Computed values

With DFT (PBE), we obtain for TaNbN2 [Pmm2] a density of 11.49 g/cm³, a mean distance to the nearest neighbour of 2.227 Å, a lattice constant a of 2.888 Å, a lattice constant b of 2.954 Å, a lattice constant c of 5.114 Å and a mean distance from the Nb site to its 6 nearest neighbours of 2.242 Å.